DFT results

When TiMnRhPb (F-43m) is calculated with DFT (LDA), the average volume per atom is 15 Å3/atom.